Calculated properties

Compound & Symmetry & Case & Theory & Remark & Distance from the Ag atom to its nearest neighbour, As (charge +1) [Å] & Displacement of the Ag atom from the lattice site (charge +1) [Å] \\
\hline
AlGa$_7$As$_8$ & F-43m & silver replacing aluminum (Ag$_{\mathrm{Al}}$), alloy with ordered site occupancies & HSE06 & this charge state isn't settled & 2.49 & 0.01 \\